Simulation summary

Within r²SCAN, interstitial H at the Ga core of the 90° Shockley partial in GaSb (space group F-43m) (Burgers vector 1/6⟨112⟩, line along ⟨110⟩, glide plane (111), core structure: glide set, with the double-period reconstruction, one defect per 17.3 Å of line) (remark: not checked against measurements) is found to have a transition level above the bulk valence band (+1/-1, in the bulk) of 0.31 eV.

Si on P's site at the Ga core of the 90° Shockley partial in GaP (space group F-43m) (Burgers vector 1/6⟨112⟩, line along ⟨110⟩, glide plane (111), core structure: glide set, with the double-period reconstruction, one defect per 15.4 Å of line) was studied in HSE06 on r2SCAN geometries (remark: not checked against measurements; includes the potential of a charged line, which depends on the cell), where its transition level above the bulk valence band (+1/-1, at the core) equals 1.13 eV.

In vacancy at the In-type core of a perfect 60-degree dislocation in cubic InP (indium phosphide) (space group F-43m) (Burgers vector 1/2⟨110⟩, line along ⟨110⟩, glide plane (111), core structure: glide set, with a 5/7 ring and a single period, one defect per 16.7 Å of line) was studied in r²SCAN (remark: not checked against measurements; includes the potential of a charged line, which depends on the cell; a neighbour fills the vacancy at the core or in the bulk), where its transition level above the bulk valence band (+1/-1, at the core) equals 0.33 eV.

Substitutional Ge on the Al site at the Sb-core 30° Shockley partial in cubic AlSb (aluminum antimonide) (space group F-43m) (Burgers vector 1/6⟨112⟩, line along ⟨110⟩, glide plane (111), core structure: glide set, with its core atoms paired along the line, one defect per 17.5 Å of line) was studied in HSE06 on r2SCAN geometries (remark: not checked against measurements; includes the potential of a charged line, which depends on the cell), where its transition level above the bulk valence band (+1/-1, at the core) equals 0.79 eV.

Within r²SCAN, Mo replacing Si at the C-core Frank partial of vacancy type in hexagonal SiC (silicon carbide) (space group P63mc) (4H polytype, Burgers vector 1/4[0001], line along ⟨11-20⟩, fault plane (0001), lowest core structure found, one defect per 12.3 Å of line) (remark: not checked against measurements) is found to have a transition level above the bulk valence band (+1/0, at the core) of 0.79 eV, a transition level above the bulk valence band (+2/+1, in the bulk) of 0.33 eV and a transition level above the bulk valence band (+1/0, in the bulk) of 0.88 eV.